DFT results

1. Lu0.7Sc1.3Si2O7 (C2/m, #12), chemically disordered alloy: DFT-r2SCAN E_form -3.45 eV per atom
2. AgAlTeSe (I212121), Te vacancy: DD-RSH-CAM trap level E_t − E_v (2+/0) 0.94 eV, trap depth E_c − E_t (2+/0) 1.57 eV, trap level E_t − E_v (0/-) 1.71 eV, trap depth E_c − E_t (0/-) 0.80 eV, trap level E_t − E_v (-/2-) 1.84 eV, trap depth E_c − E_t (-/2-) 0.67 eV
3. Y-Rh compound Y7Rh3 (P63mc, #186), dilute Sn impurity: DFT-r2SCAN (remark: it replaces Rh; with a chemical potential of -1.79 eV for the replaced atom) solution energy relative to the elemental solute -1.27 eV
4. CaAl2Te4 (calcium aluminum telluride) (P4/nbm, #125), Al vacancy, defect at 2d (0.75, 0.25, 0.5), synthesis conditions under which it forms most readily: r²SCAN+rVV10 with HSE06 band edges (remark: further charges may be stable) defect formation energy ΔH_D,q (q = +1, E_F = E_V) 1.17 eV, defect formation energy ΔH_D,q (q = -1, E_F = E_V) 2.62 eV, defect formation energy ΔH_D,q (q = -2, E_F = E_V) 3.74 eV, defect formation energy ΔH_D,q (q = -3, E_F = E_V) 5.07 eV